First-principles data

Q: What does r²SCAN give for an O atom (bonded to 2 Ga and 1 Zn; 2.78 Å from the defect) at interstitial H (charge -1; as a hydroxyl; nearest metals Zn at 2.5 Å, In at 2.7 Å, Zn at 2.7 Å, Ga at 3.0 Å and Zn at 3.2 Å) in low-density amorphous InGaZnO₄ (5.24 g/cm³) (remark: such values missed their lab check; a learned potential made the glass; metals trap two of the electrons, and in HSE06 such forms are almost never as stable as charge +1; includes a lasting rearrangement of the glass)?
A: The ¹⁷O quadrupolar coupling constant C_Q is 4.33 MHz and the EFG tensor asymmetry is 0.60.